Calculations on a vacancy of Si next to interstitial Li in diamond cubic Si (Fd-3m) (charge +1, spin 1, about C3v symmetry, nucleus: Si with 4 Si at 2.35 to 2.39 Å, 6.68 Å from the atom with the most spin, mean of 3 alike) with HSE06 hybrid DFT (remark: the isotropic part lacks core polarization) yield a ²⁹Si isotropic hf coupling (Axx + Ayy + Azz)/3 of 3.22 MHz and an axial spin-dipolar term b of the ²⁹Si A-tensor (A∥ = a_iso + 2b) of 1.15 MHz.
With HSE06 hybrid DFT, we obtain for a gold dopant on a silicon site in 3C-SiC (F-43m, No. 216) (3C polytype, charge -2, spin 1/2, about Cs symmetry, nucleus: Si with 4 C at 1.81 to 1.90 Å, 4.99 Å from the atom with the most spin) (remark: the isotropic part lacks core polarization) a ²⁹Si isotropic hf coupling (Axx + Ayy + Azz)/3 of -11.4 MHz and an axial spin-dipolar term b of the ²⁹Si A-tensor (A∥ = a_iso + 2b) of -0.83 MHz.